First-principles data

## ZrGeSb [P4/nmm]
SevenNet-l3i5 (machine-learned potential) results
remark: without LO-TO splitting
highest-frequency Γ mode without LO–TO splitting: 172 cm⁻¹